Relaxed structures from a DFT study of the aqueous cleavage of the Si-O bond of Si(OSiH3)3-OH (a cluster model of SiO2) by NH2O⁻; 3 further explicit waters

They can include metastable forms and fragments. Learned potentials proposed many of the starting structures.

The reactants' complex (18 H, 1 N, 8 O and 4 Si atoms, charge -1, singlet), relaxed in B3LYP-D4 in a continuum of water:
31
pbc="F F F"
Si -0.254 0.581 2.812
O -0.614 0.815 1.229
Si -0.613 0.149 -0.274
O -0.516 -1.49 -0.053
Si -1.556 -2.756 0.164
O -2.107 0.436 -0.894
Si -3.526 1.194 -0.548
O 0.557 0.688 -1.186
O 2.628 1.685 0.076
N 3.196 0.614 0.828
O 2.336 -2.007 0.328
O 2.125 -1.104 -2.455
O -0.018 2.621 -2.939
H -1.277 1.268 3.635
H -0.251 -0.868 3.131
H 1.082 1.15 3.117
H -2.592 -2.402 1.165
H -0.759 -3.906 0.646
H -2.214 -3.102 -1.119
H -4.464 0.934 -1.664
H -3.31 2.656 -0.41
H -4.098 0.666 0.716
H 1.84 1.285 -0.405
H 4.2 0.634 0.626
H 3.105 0.877 1.815
H 1.365 -1.949 0.266
H 2.621 -1.07 0.52
H 2.388 -1.61 -1.663
H 1.515 -0.423 -2.064
H 0.177 1.894 -2.283
H -0.966 2.541 -3.117

The products' complex (18 H, 1 N, 8 O and 4 Si atoms, charge -1, singlet), relaxed in B3LYP-D4 in a continuum of water:
31
pbc="F F F"
Si 1.385 -2.539 -0.252
O 1.208 -0.935 0.131
Si 0.989 0.512 -0.575
O 1.846 0.578 -1.943
Si 1.748 0.427 -3.586
O 1.444 1.665 0.443
Si 1.205 2.983 1.403
O 0.462 -0.727 3.023
O -0.615 0.769 -0.882
N -1.111 -0.297 -1.739
O -2.086 -0.478 2.475
O -2.634 -1.831 0.334
O -2.37 1.769 1.129
H 2.38 -3.111 0.681
H 0.085 -3.227 -0.084
H 1.854 -2.669 -1.65
H 1.601 -0.998 -3.957
H 0.596 1.204 -4.097
H 3.007 0.966 -4.148
H 0.625 2.559 2.696
H 2.524 3.617 1.625
H 0.295 3.934 0.724
H 0.86 -0.756 2.137
H -1.678 0.193 -2.436
H -1.759 -0.822 -1.13
H -0.532 -0.638 2.842
H -2.69 -0.666 3.207
H -2.425 -1.333 1.203
H -2.09 -2.631 0.367
H -1.816 1.54 0.359
H -2.309 0.941 1.702

An intermediate (18 H, 1 N, 8 O and 4 Si atoms, charge -1, singlet), relaxed in B3LYP-D4 in a continuum of water:
31
pbc="F F F"
Si -2.776 0.59 -1.416
O -1.754 -0.362 -0.552
Si -0.408 0.015 0.371
O 1.068 0.2 -0.432
Si 1.873 1.599 -0.784
O -0.718 1.744 0.216
Si -1.154 2.944 1.225
O -0.49 0.167 2.046
O -0.152 -1.763 0.479
N 1.072 -2.186 1.08
O 1.644 -1.799 -2.351
O 2.612 -0.38 2.571
O -0.633 -3.323 -1.613
H -3.728 -0.326 -2.096
H -2.067 1.376 -2.455
H -3.562 1.512 -0.559
H 2.085 2.45 0.41
H 3.204 1.171 -1.288
H 1.214 2.385 -1.853
H -0.098 3.264 2.223
H -1.39 4.166 0.411
H -2.408 2.644 1.966
H 1.474 -1.115 -1.67
H 1.681 -2.483 0.309
H -0.4 -0.668 2.525
H 0.882 -2.408 -2.247
H 2.03 0.379 2.727
H 0.839 -3.041 1.593
H 2.039 -1.012 2.052
H -0.549 -2.726 -0.816
H -1.428 -3.015 -2.071
